Simulation summary

Crystal; Case; Functional; H height above the topmost atoms of the clean surface [Å]; off-site displacement of H [Å]; Distance between H and the closest Ni atom [Å]; Bader charge on H [e]; Shift in the total slab moment [Bohr magnetons]; Greatest distance moved by a host atom [Å]
H in place of one Ni atom 5.2 Å below the ferromagnetic Ni(100) surface; H sits at the side of the vacancy, whose formation is included; rev-vdW-DF2; -3.75; 1.44; 1.76; -0.14; -1.1; 0.06